| Crystal | System | Theory | Remark | Energy (enthalpy) relative to AbbA BccB stacking [meV per unit cell] |
|---|---|---|---|---|
| parallel bilayer of InSe in AbbA AbbA stacking | 2 GPa pressure applied perpendicular to the layers, first letter is the lowest site, anion sites in capitals | HSE06-D3(BJ) on r2SCAN+rVV10 geometries | not checked against measurements; sensitive to the layer spacing, which this method didn't relax | 265.89 |